First-principles data

MnFrBr3 in P63/mmc was studied in LDA+U (remark: not the ground state), where its elastic tensor component C44 equals 4.52 GPa, its maximum local spin moment equals 4.579 μB, its VRH Poisson's ratio equals 0.312, its vL (polycrystal) equals 2.392 km s⁻¹, its transverse acoustic velocity vT in polycrystalline form equals 1.250 km s⁻¹ and its θD from elastic constants equals 133.1 K.
Ta2RuPdSn2 in I-42d was studied in DFT-HSE06, where its elastic tensor component C44 equals 82.54 GPa, its VRH Poisson's ratio equals 0.313, its vL (polycrystal) equals 4.923 km s⁻¹, its transverse acoustic velocity vT in polycrystalline form equals 2.568 km s⁻¹ and its θD from elastic constants equals 317.5 K.